Simulation summary

We ran DFT-r2SCAN on Ni₂CoAl [#123] and found that its density is 7.53 g/cm³, its energy above competing phases is 62 meV/atom, its cohesive energy is 4.73 eV/atom and its states at Fermi level is 0.58 per eV per atom.
We ran optB86b-vdW on BiZnO2Br [P4mm] and found that its volume is 19 Å³ per atom.
We ran r2SCAN+U on K2VO3 [Cmcm] and found that its formation energy is -2.3 eV per atom.
We ran r2SCAN+rVV10 on Li₂Mn₃Te₄ [#12] and found that its density is 4.81 g/cm³, its energy above competing phases is 43 meV/atom and its cohesive energy is 3.36 eV/atom.
We ran DFT-r2SCAN on Ba₂AcBiO₆ [#87] and found that its hole mass in the heaviest direction is 1.87 mₑ, its density-of-states mass of the holes is 4.05 mₑ, its holes' distance to the next band at their edge is 0.17 eV and its holes' least distance to the next band, among the states near their edge is 0.09 eV.
When Cr₂FeC [#62] is calculated with DFT-PBE, the formation energy is -0.1 eV per atom.
We ran DFT-r2SCAN on K₂WTcO₆ [#187] and found that its volume is 14 Å³ per atom.
When CuCdFe4O8 [Cm] is calculated with r2SCAN+U, the largest atomic moment is 3.95 μB, the magnetisation is 0.81 T and the lead of parallel spins over the best other order is -100 meV per magnetic atom.
We ran DFT-r2SCAN on GdAuTl [#216] and found that its volume is 27 Å³ per atom.
We ran DFT-PBE on TiPt₃ [#194] and found that its formation energy is -0.8 eV per atom.
We ran DFT-r2SCAN on Li₂TiO₃ [#15] and found that its oxidation limit against Li is 3.61 V, its capacity for Li of the first step of oxidation is 488 mAh/g and its capacity for Li of the first step of reduction is 81 mAh/g.
We ran DFT-PBE on ZnMoO₄ [#186] and found that its calculated least direct gap is 4.46 eV. Experimentally, ZnMoO4 (wolframite, P2/c) has a band gap of 3.22 eV.
We ran r2SCAN+U on VB₃O₆ [#11] and found that its calculated least direct gap is 1.64 eV.
When TlCr₅Te₈ [#12] is calculated with r2SCAN+rVV10, the density is 6.65 g/cm³, the energy above competing phases is 8 meV/atom, the cohesive energy is 3.38 eV/atom and the states at Fermi level is 0.29 per eV per atom.
We ran DFT-r2SCAN on Na₅VO₄F₂ [#4] and found that its formation energy is -2.5 eV per atom.
We ran r2SCAN+rVV10 on ZrTiN₂Cl₂ [#11] (non-spin-polarized) and found that its volume is 18 Å³ per atom.